Calculated properties

gas-phase reaction BH2Ph → BH + C6H6
functional: CCSD(T)//PBE0-D3(BJ)
remark: not checked against measurements
single-step enthalpy barrier at 298 K: 407.3 kJ/mol

gas-phase reaction cyclo[C(CH2CH3)(SiH3)CHCHCHCH] → cyclo[C(CHCH3)CHCHCHCH] + SiH4
functional: r2SCAN+rVV10//PBE0-D3(BJ)
remark: the same calculation in ωB97M-V missed its lab check on main-group barriers
single-step activation enthalpy at 298 K: 261.7 kJ/mol

the gas-phase addition CrO2Cl2 + CH3OH → CrO(CH3O)(OH)Cl2
functional: ωB97M-V//ωB97X-D3(BJ)
remark: not checked against measurements
activation enthalpy ΔH‡ at 298 K for the singlet pathway from isolated reactants: 134.1 kJ/mol

gas-phase reaction Al(N(CH3)2)2(MeCp) → AlH(N(CH3)2)(MeCp) + CH3NCH2
functional: ωB97M-V//PBE0-D3(BJ)
remark: this method missed its lab check on main-group barriers
single-step activation enthalpy at 298 K: 179.4 kJ/mol

gas-phase reaction MoOF4 + SiH(OSiH3)3 → MoH(O)F3 + SiF(OSiH3)3, second reactant: a molecular model of a hydride; surface modeled: silica
functional: PBE0-D3(BJ)//ωB97X-D3(BJ) (ωB97X-V for some structures)
remark: not checked against measurements; part of the path wasn't followed, so the barrier may be higher
activation enthalpy ΔH‡ at 298 K for the singlet pathway from isolated reactants: 59.1 kJ/mol

gas-phase reaction Ru(C6H6) + Si(OH)4 → RuH(OSi(OH)3)(C6H6), second reactant: a molecular model of a silanol, in a model with no Si-H; surface modeled: silica
functional: PBE0-D3(BJ)//ωB97X-D3(BJ) (ωB97X-V for some structures)
remark: not checked against measurements; another of the model's groups binds in the highest saddle, which may lie too low
activation enthalpy ΔH‡ at 298 K for the singlet pathway from isolated reactants: -19.3 kJ/mol

gas-phase ligand exchange Ru(CH3)Cp(CO)2 + BH3 → RuHCp(CO)2 + BH2CH3
functional: r2SCAN-D4//ωB97X-D3(BJ)
remark: not checked against measurements
activation enthalpy ΔH‡ at 298 K for the singlet pathway from isolated reactants: 73.5 kJ/mol

gas-phase reaction WHF5 → WF4 + HF
functional: r2SCAN-D4//PBE0-D3(BJ)
remark: not checked against measurements
single-step enthalpy barrier at 298 K: 155.9 kJ/mol

the gas-phase ligand exchange SiCl4 + BH3 → SiHCl3 + BH2Cl
functional: r2SCAN-D4//ωB97X-D3(BJ)
remark: not checked against measurements
activation enthalpy ΔH‡ at 298 K for the singlet pathway from isolated reactants: 43.3 kJ/mol

homogeneous gas reaction SiCl(CH₃)₃ + SiCl₂ → CH₃SiCl(CH₃)SiCl₂CH₃ (bond insertion)
functional: PW6B95-D3(BJ)//ωB97X-D3(BJ)
remark: the same calculation in ωB97M-V missed its lab check on activation energies
activation enthalpy ΔH‡ at 298 K for the singlet pathway from isolated reactants: 96.9 kJ/mol

metathesis reaction Ir(CH₂CHCH₂)(CO)₃ + BH₃ → IrH(CO)₃ + BH₂CH₂CHCH₂ in the gas phase
functional: ωB97M-V//ωB97X-D3(BJ)
remark: not checked against measurements; a lower saddle may exist
activation enthalpy ΔH‡ at 298 K for the singlet pathway from isolated reactants: 36.4 kJ/mol

gas-phase reaction Sn(NMe2)4 + NH3 → Sn(NH2)(NMe2)3 + HNMe2
functional: r2SCAN-D4//PBE0-D3(BJ)
remark: not checked against measurements; the barrier from the reactants' complex may be much higher
one-step enthalpic barrier at 298 K, measured from the isolated reactants: 17.5 kJ/mol

vapor-phase abstraction reaction of RuCl₄ with hydrogen atoms producing RuCl₃ and HCl
functional: ωB97M-V//ωB97X-D3(BJ)
remark: this method missed its lab check on activation energies; a ground state's spin is unsure; a far lower saddle may exist
ΔH‡ (298 K, doublet path, vs. separated reactants): -117.5 kJ/mol

the gas-phase addition MoO2I2 + SiH2Cl2 → MoO(SiH2ClO)ClI2
functional: CCSD(T)//ωB97X-D3(BJ)
remark: not checked against measurements; its basis overbinds saddles with such heavy atoms, so the barrier is probably too low
activation enthalpy ΔH‡ at 298 K for the singlet pathway from isolated reactants: 78.0 kJ/mol

the gas-phase reaction MoCl5 + HF → MoFCl4 + HCl
functional: CCSD(T)//PBE0-D3(BJ)
remark: not checked against measurements; the barrier from the reactants' complex may be much higher
one-step enthalpic barrier at 298 K, measured from the isolated reactants: 26.3 kJ/mol

metathesis reaction WCl₅ + Zn(C₂H₅)₂ → W(C₂H₅)Cl₄ + Zn(C₂H₅)Cl in the gas phase
functional: PBE0-D3(BJ)//ωB97X-D3(BJ)
remark: not checked against measurements; strong spin-orbit coupling is left out
ΔH‡ (298 K, doublet path, vs. separated reactants): -23.4 kJ/mol

gas-phase reaction SiMe3(NEtMe) → SiMe3(NHMe) + C2H4
functional: PBE0-D3(BJ)
remark: not checked against measurements
single-step enthalpy barrier at 298 K: 269.0 kJ/mol
molar entropy of activation for one step at 298 K and 1 bar: -4 J/(mol K)

gas-phase reaction S(OEt)2 → S(OH)(OEt) + C2H4
functional: ωB97M-V in PySCF
remark: not checked against measurements
single-step enthalpy barrier at 298 K: 245.8 kJ/mol

gas-phase reaction TaF4(OiPr) → TaHF4 + Me2CO
functional: PBE0-D3(BJ)//ωB97M-V
remark: not checked against measurements; the saddle lies below the separated products
single-step enthalpy barrier at 298 K: 164.2 kJ/mol

gas-phase reaction SiH2(NEt2)2 + NH3 → SiH(NH2)(NEt2)2 + H2
functional: PBE0-D3(BJ)
remark: not checked against measurements; the barrier from the reactants' complex may be much higher
one-step enthalpic barrier at 298 K, measured from the isolated reactants: 124.1 kJ/mol
ΔS^‡ of the elementary step at 298 K and 1 bar, vs. separated reactants: -175 J/(mol K)

gas-phase reaction CH3CH2OH + cyclo[OSiH2OSiH2OSiH2] → CH3CH2OSiH2OSiH2OSiH2OH, second reactant: a molecular model of a siloxane ring of three Si; surface modeled: silica
functional: CCSD(T)//ωB97X-D3(BJ)
remark: not checked against measurements
activation enthalpy ΔH‡ at 298 K for the singlet pathway from isolated reactants: 87.5 kJ/mol

the gas-phase reaction V(NMe2)4 + NH3 → V(NH2)(NMe2)3 + HNMe2
functional: r2SCAN-D4//PBE0-D3(BJ)
remark: not checked against measurements; the barrier from the reactants' complex may be much higher
one-step enthalpic barrier at 298 K, measured from the isolated reactants: 60.2 kJ/mol

gas-phase reaction BH2(NHtBu) → BH + tBuNH2
functional: CCSD(T)//PBE0-D3(BJ)
remark: not checked against measurements; the saddle lies below the separated products
single-step enthalpy barrier at 298 K: 432.3 kJ/mol

metathesis reaction RuF₅ + SiH₂Cl₂ → RuHF₄ + SiHCl₂F in the gas phase
functional: PBE0-D3(BJ)//ωB97X-D3(BJ)
remark: not checked against measurements
quartet-path enthalpy barrier at 298 K measured from the separated reactants: -51.9 kJ/mol